Calculations on the reaction Hf* + DME(g) → Hf(DME)* (DME = 1,2-dimethoxyethane) at a top Hf atom (originally bonded to 6 F; already out on the surface, 6.3 Å from its lattice site) on fluorinated (-111)-oriented slab of monoclinic HfO2 with 18.3 × 10¹⁴ fluorine atoms per cm² (on a reconstructed surface, cell area 1.31 nm²) with r2SCAN+rVV10 (remark: not checked against measurements; includes a rearrangement of the surface; the surface has many rebuilt forms, and lower ones may exist; the surface is metastable, as it has a lower form) yield a ligand uptake energy (negative = exothermic) of -2.61 eV. Calculations on the reaction Zr(CO)* + CO(g) → Zr(CO)2* at a top Zr atom (originally bonded to 6 F) on amorphous ZrF4 (1.39 nm² cell) with r2SCAN+rVV10 (remark: not checked against measurements; one site of one small amorphous model) yield a ligand uptake energy (negative = exothermic) of -0.41 eV. Calculations on the reaction Al* + CH3CN(g) → Al(CH3CN)* at the added Al atom (originally bonded to 5 F) on α-AlF3(01-12) with a single AlF3 ad-unit (surface unit cell of 1.92 nm²) with rev-vdW-DF2//r2SCAN+rVV10 (remark: not checked against measurements; a state may be metastable) yield a ligand uptake energy (negative = exothermic) of -0.84 eV. Calculations on the reaction Sn(C2H5)3* + F* + C2H6(g) → Sn(C2H5)4* + HF(g) at a top Sn atom (originally bonded to 6 F) on SnF4(001) (surface unit cell of 1.65 nm²) with rev-vdW-DF2//r2SCAN+rVV10 (remark: not checked against measurements; a ligand is more a radical than an anion; a state is an ion pair, not a neutral adsorbed molecule; a state may be metastable; its electronic state is in doubt) yield a ligand uptake energy (negative = exothermic) of 2.30 eV. Calculations on the reaction Ni* + F* + Zn(C2H5)2(g) → Ni(C2H5)* + ZnF(C2H5)(g) at a top Ni atom (originally bonded to 5 F) on NiF2(110) (1.20 nm² cell) with RPBE//r2SCAN+rVV10 (remark: not checked against measurements) yield a ligand uptake energy (negative = exothermic) of 0.68 eV.